{"compound": "CaIr2B2 (calcium iridium boride)", "space_group": "#70", "system": "on the lattice of SrIr2B2", "method": "DFT-r2SCAN", "electron-phonon coupling parameter": 0.192, "electronic mean free path at T = 300 K [nm]": 13.05}
{"compound": "CrB-type HfAl", "space_group": "Cmcm", "method": "DFT-PBEsol", "electron-phonon coupling parameter": 0.446, "electronic mean free path at T = 300 K [nm]": 4.984}
{"compound": "TiCuZnGa intermetallic", "space_group": "#47", "method": "DFT-r2SCAN", "electron-phonon coupling parameter": 0.356, "electronic mean free path at T = 300 K [nm]": 5.800}
{"compound": "LaZnInGa2 intermetallic", "space_group": "#44", "system": "on the lattice of LaAuInGa2", "method": "DFT-r2SCAN", "electron-phonon coupling parameter": 0.293, "electronic mean free path at T = 300 K [nm]": 10.29}
{"compound": "LaCaAuAg intermetallic", "space_group": "#216", "system": "on the lattice of SrCaAuAg", "method": "DFT-r2SCAN", "electron-phonon coupling parameter": 0.491, "electronic mean free path at T = 300 K [nm]": 5.013}
{"compound": "Si7C", "space_group": "#38", "system": "-2% biaxial strain in the (010) plane", "method": "DFT-PBEsol", "remark": "doubtful", "electron-phonon coupling parameter": 0.216, "electronic mean free path at T = 300 K [nm]": 11.64}
{"compound": "RuPt2", "space_group": "Cmcm", "method": "DFT-r2SCAN", "electron-phonon coupling parameter": 0.711, "electronic mean free path at T = 300 K [nm]": 2.618}
{"compound": "rock salt titanium nitride", "space_group": "#225", "method": "DFT-r2SCAN", "electron-phonon coupling parameter": 0.761, "electronic mean free path at T = 300 K [nm]": 3.698}